crystal; space group; case; theory; calculated Eg [eV]; lab value
PtBi2Se; R-3m; -; optB86b-vdW; 0.0; -
Mn2Fe4MgZnN2; I4/mmm, no. 139; -; DFT-HSE06; 0.0; -
tungsten dioxydifluoride; Cc, no. 9; -; DFT (LDA); 2.2; -
Cu4ZnAl; C2/m, no. 12; -; r²SCAN+D3(BJ); 0.0; -
cubic LaAlO3; Pm-3m; -; DFT-HSE06; 4.9; LaAlO3 (perovskite): band gap 5.6 eV (d-state bandgap)
MgSn3O4; I4mm, no. 107; sheet, 2 layers thick; rev-vdW-DF2; 0.0; -
(010) In2TiF6 surface; C2/m, no. 12; t_film = 11.3 Å; HSEsol; 2.3; -
(11-20) VCoSi surface; R-3m, no. 166; t_film = 3.7 Å; DFT-r2SCAN; 0.0; -
(010) Na6CdGe2 surface; C2/m, no. 12; t_film = 10.4 Å; DFT-HSE06; 0.0; -
SrPd2P4; I4/mmm; -; HISS; 0.0; -
AgHg2GaS4; I-42m; -; PBE0-1/3; 2.4; -
ZrNbCGe; P-3m1, no. 164; -; DFT-HSE06; 0.0; -